| Crystal | Symmetry | System | Functional | Result | experiment |
|---|---|---|---|---|---|
| ZnO | Pnma | (100) surface, 14.2 Å film | r²SCAN | calculated energy band gap 1.39 eV | bulk ZnO (phase not stated): band gap 3.2 eV (near room temperature) |
| fct CoPt | - | yttrium at the platinum position, 1/16 substitution | GGA-PBEsol | energy of substitution 0.08 eV | - |